1. Ca2Rh2Sn (#127): r²SCAN volume per atom 21.5 Å³ per atom
2. BaAg3F12 (R-3c): r²SCAN avg. Bader charge (Ag) 1.57 e, avg. Bader charge (Ba) 1.77 e, avg. Bader charge (F) -0.54 e
3. τ-MnAl: r²SCAN color coordinate L* 76, CIELAB a* 2, CIELAB yellow-blue coordinate b* 4, CIELAB chroma C* 4
4. TlTmS2 (R-3m): r2SCAN+rVV10 Vzz(Tl) -8.27 ×10²¹ V/m², Tl-site field-gradient asymmetry parameter 0.00, Vzz(S) 1.16 ×10²¹ V/m², S-site field-gradient asymmetry parameter 0.00, size of the S NMR quadrupolar coupling CQ 1.95 MHz, highest-frequency S NQR line 0.974 MHz
5. SrRuO4Cl (#2): r²SCAN enthalpy of formation -1.60 eV per atom
6. CaAuSb (#160): r2SCAN+rVV10 intraband plasma frequency 1.79 eV, r.m.s. Fermi speed 4.18 ×10⁵ m/s, product of resistivity and mean free path 68.6 ×10⁻¹⁶ Ω m², minimum plasma energy ħω_p 1.41 eV, maximum plasma frequency 1.95 eV, ρ0λ along the best axis 59.9 ×10⁻¹⁶ Ω m²
7. CoMoPoO6 (#18): r2SCAN+U+rVV10 calculated minimum direct band gap 2.57 eV, calculated band gap including spin-orbit coupling 2.21 eV
8. La2MgGaS5 (#36): r²SCAN average Bader volume of La 21.3 Å3, average Bader volume of Mg 5.8 Å3, average Bader volume of Ga 12.5 Å3, average Bader volume of S 27.2 Å3